Computed values

Formula  Space group  Case  Functional  Remark  Result
W$_2$Ti$_2$C$_3$  C2/m, #12  -  r2SCAN  -  cell volume per atom 11.2 Å^3/atom
Ca3PtAl3Sn2  P-62m  (10-10) surface, 12.5 Å film  PBEsol  -  workfunction 3.32 eV
Ni$_3$CoFe  Cm, #8  -  optB86b-vdW  doubtful: it includes the strain energy of another functional's geometry  formation enthalpy -0.03 eV atom⁻¹
AuNbTi  P4/nmm, #129  -  PET-MAD-S 1.6 (machine-learned potential)  -  C44 52.26 GPa; Hill-averaged Poisson ratio 0.363; longitudinal sound velocity v$_l$ (polycrystalline) 4.199 km/s; polycrystalline transverse sound velocity 1.949 km/s; θ$_D$^el 252.7 K
palladium silicide (Pd$_2$Si)  Fm$\bar{3}$m, #225  -  r2SCAN  -  lattice parameter along the a axis 5.685 Å
NbVRa$_2$O$_6$  I4/mmm, #139  Gd substituting for Ra (Gd$_{\mathrm{Ra}}$), 1 in 6  SOGGA  not the ground state; doubtful: it includes the strain energy of another functional's geometry  energy of substitution -0.41 eV
Ca2Pt4NiGe3  P-4m2  neutral Ca vacancy, 30-atom cell, from the pure elements  PET-OMAD-S (machine-learned potential)  -  energy of formation 3.50 eV
Ga$_3$As$_2$Sb  Cmc2$_1$, #36  (110) facet, 12.1 Å film  HSE06  -  mean nearest-neighbour distance 2.473 Å; z$_{max}$ − z$_{min}$ of the slab's atomic positions 11.50 Å; shortest interatomic distance 2.399 Å
VGeSb  P4/nmm, #129  (100) facet, 3.6 Å film  PBEsol  -  workfunction 4.39 eV
Ni$_2$TiSc  P4/mmm, #123  (110) facet, 8.5 Å film  HSE06  -  N(E) within ~0.2 eV of E$_F$ 0.428 states/eV per atom
Pt$_7$Co  Fm$\bar{3}$m, #225  -  SCAN  -  magnetic moment per atom 0.53 μB/atom
TlAgO$_2$  R$\bar{3}$m, #166  (11$\bar{2}$0) facet, 8.6 Å film  HSE06  -  calculated smallest direct gap 0.913 eV
Zn$_2$BeTe$_3$  -  slab model of the (100) surface, about 8 Å thick ({110} on the underlying cubic axes), with O for the outermost Te  PBEsol+D3  -  ionisation energy 6.20 eV
Sn$_2$NiAuBa  P4/nmm, #129  (100) facet, 7.0 Å film  r2SCAN+rVV10  -  workfunction 3.54 eV
Ga$_2$Zn$_3$Ag$_2$  C2/m, #12  (001) facet, 13.0 Å film  r2SCAN  -  surface energy per unit area 0.65 J/m^2
cobalt phosphoselenide (CoPSe)  Pca2$_1$, #29  As substituting for P (As$_{\mathrm{P}}$), 1 in 8  HSE06  doubtful: it includes the strain energy of another functional's geometry  energy of substitution 0.28 eV
PtCsF$_6$  -  slab model of the (11$\bar{2}$0) surface, about 8 Å thick (on the ordered crystal's own axes), with Br for the outermost F  PBEsol  -  calculated energy band gap 0.00 eV
Fe5Co  P4/mmm  neutral Co vacancy, 24-atom cell  PBEsol+DMFT  -  largest screened d-shell local moment in the paramagnetic phase 2.070 μ_B; maximum short-time (τ = 0) d-shell moment 2.504 μ_B
SnHfSe$_2$Te$_2$  C2/m, #12  (100) facet, 18.6 Å film  PBEsol  -  surface energy per unit area 0.07 J/m^2
TlAuS$_2$  P4/mbm, #127  (100) facet, 7.4 Å film  vdW-DF3-opt2  -  electron affinity (EA) 5.11 eV
MgCd2Zn2Se5  R3m  -  r2SCAN  -  lattice parameter along the a axis 4.169 Å; c 51.47 Å
ZnRhSc$_2$  P4/mmm, #123  (110) facet, 9.1 Å film  r2SCAN  -  surface energy per unit area 1.43 J/m^2
K2Li2SnTe4  Fmm2  (110) surface, 8.6 Å film  LDA  -  ionisation energy 5.65 eV
InAg$_5$F$_8$  I$\bar{4}$, #82  neutral Ag vacancy (V$_{\mathrm{Ag}}$) (4-fold site), 28-atom cell, from the pure elements  SevenNet-0 (machine-learned potential)  -  energy of formation 0.75 eV